DFT results

carbon-containing [1-10] symmetric tilt boundary Σ11(332) in bcc tungsten, solute in interstitial positions, 1.06 per nm² of boundary area | PBEsol + Landauer transport (remark: the same calculation in r2SCAN missed its lab check on pure metals' clean boundaries; the functionals differ widely on the added resistance; may not be converged) | Δγ_GB (specific resistance change from the clean GB) -0.030 fΩ m² | Sharvin-corrected specific resistance 1.51 fΩ m² | electron reflection coefficient R (mean) 58.3 % | Landauer conductance divided by cross-sectional area 0.3856 ×10¹⁵ S/m²